Calculated properties

* Zn₂GaSbN₄ (Pna2₁): r²SCAN formation energy -0.17 eV per atom
* NaY(PO₄)F (C2/m): HSE theoretical band gap 7.52 eV